{"compound": "Ca2SnO4", "space_group": "Pbam, #55", "system": "under 6 GPa pressure", "method": "DFT (PBEsol)", "static εr": 11.3}
{"compound": "RbMgTlF4", "space_group": "I4mm, #107", "method": "r2SCAN meta-GGA", "static εr": 13.6}
{"compound": "chalcopyrite MgSiAs2", "space_group": "I-42d, #122", "method": "DFT (PBEsol)", "remark": "doubtful", "static εr": 12.5}
{"compound": "pyrochlore-type Sc2Si2O7", "system": "-3% equibiaxial strain in (111), other strain components zero", "method": "r2SCAN+D3(BJ)-ATM", "static εr": 17.0}
{"compound": "Tl2GeSeTe", "space_group": "P21/m, #11", "method": "DFT (PBEsol)", "remark": "doubtful", "static εr": 44.3}
{"compound": "LiScAlBiO6", "space_group": "R3", "system": "-1.5% uniaxial strain along [1-100]", "method": "DFT (PBEsol)", "static εr": 15.2}
{"compound": "RbO2Cl", "space_group": "C2/c, #15", "method": "DFT (PBEsol)", "static εr": 4.4}
{"compound": "Zn3Al2O6", "space_group": "R3m, #160", "method": "DFT (PBEsol)", "static εr": 10.6}
{"compound": "ordered FrKBr0.5Cl1.5", "space_group": "Pm, #6", "method": "r2SCAN meta-GGA", "static εr": 5.5}
{"compound": "LiHg2BSe4", "space_group": "I-4", "system": "+3% biaxial strain in the (001) plane", "method": "DFT (PBEsol)", "remark": "doubtful", "static εr": 19.4}
{"compound": "Ba2BiTaO6", "space_group": "R-3, #148", "method": "r2SCAN meta-GGA", "remark": "doubtful: two programs disagree under PBEsol", "static εr": 114.9}
{"compound": "CsNaPH", "space_group": "P3m1, #156", "method": "DFT (PBEsol)", "static εr": 10.5}
{"compound": "LaSc3O6", "space_group": "R-3, #148", "method": "DFT (PBEsol)", "static εr": 20.2}
{"compound": "SrHOI", "space_group": "P63mc", "system": "-1% biaxial strain in the (0001) plane", "method": "r2SCAN meta-GGA", "static εr": 6.8}
{"compound": "ordered CdIn0.5Al1.5O4", "space_group": "R-3m, #166", "method": "DFT (PBEsol)", "static εr": 10.4}
{"compound": "Lu2AlGaN4", "space_group": "C2/m", "method": "r2SCAN meta-GGA", "static εr": 37.7}